crystal, symmetry, system, functional, remark, result
hexagonal SiC, #186, "gallium substituting for silicon at a double Shockley-type stacking fault on (0001), (6,2) in Zhdanov notation,, 4H polytype, Zhdanov notation read toward the Si face, charge state -1, relative to its bulk h site on the lower-energy side of the polar fault", HSE06 on r²SCAN geometries (VASP), not checked against measurements; uncertain by about 0.01 eV from the potential step across the fault, "site energy (0.9 Å from the fault's middle towards the anion face, in cubic stacking) 0.215 eV; site energy (1.6 Å from the fault's middle towards the cation face, in cubic stacking) 0.148 eV; site energy (4.1 Å from the fault's middle towards the cation face, in cubic stacking) 0.077 eV"
Ge, Fd-3m, "Ga on Ge's site at the coherent twin boundary on (111), charge -1, relative to its site in the bulk", PBEsol on rescaled r²SCAN geometries (VASP), not checked against measurements, "site energy (1.2 Å from the fault's middle, in hexagonal stacking) 0.017 eV; site energy (2.1 Å from the fault's middle, in cubic stacking) 0.019 eV; site energy (4.5 Å from the fault's middle, in cubic stacking) 0.000 eV"